Simulation summary

crystal  symmetry  system  method  remark  result
amorphous oxide with a metal composition of In:Ga:Zn = 4:1:1  -  hydroxyl's O at interstitial H (charge +1)  r²SCAN with half a core hole  such values missed their lab check; a learned potential made the glass; some sites aren't minima in HSE06; some sites include a lasting rearrangement of the glass  O K-edge absorption onset averaged over the 6 sites bonded to 2 In and 1 Zn (0.25 Mb threshold, 1 eV broadening, calibrated to the measured ZnO peak) 533.14 eV; mean O K-edge absorption onset over the 11 sites bonded to 3 In (cross-section threshold 0.25 Mb, 1 eV broadening, calibrated to the measured ZnO peak) 533.20 eV; spectral center of mass of the oxygen K-edge XAS within 528–548 eV, after 1 eV broadening and alignment to the measured ZnO peak, mean over 30 sites 539.94 eV; O K-edge XANES centroid energy (min. of 30 sites, range 528–548 eV, broadening 1 eV, calibrated to the expt. ZnO peak) 539.22 eV; highest O K-edge XAS centroid among 30 sites (528–548 eV window, 1 eV broadening, aligned to the experimental peak of ZnO) 540.50 eV; 1σ spread of the O K-edge absorption centroid over 30 sites 0.28 eV
TiSi2  Fddd  unsupported (111) film with a thickness of 0.87 nm, made, cell setting a shortest and c longest, 14 layers thick, Si termination top and bottom with the cut 0.28 Å above the next Si layer, ordered adsorbed Cl at 4.4 nm⁻² on the top side only  r2SCAN  -  Cl height above the topmost atom of the film 1.99 angstrom; shortest Cl(ads)–Si interatomic distance 2.07 angstrom
gaseous Si2H4  -  name: disilene  binary-encounter-Bethe (BEB) theory on G0W0 levels//ωB97X-D3(BJ)  this method missed its lab check  maximum total electron ionization cross section σ_max 9.68 Å²
ordered Ga0.875Al0.125As  F-43m  substitutional K on the Ga site, ordered alloy, 24g, As×4 at 2.46 Å on average  r²SCAN with HSE06 band edges  -  zero-phonon line for hole capture in charge state -2 0.87 eV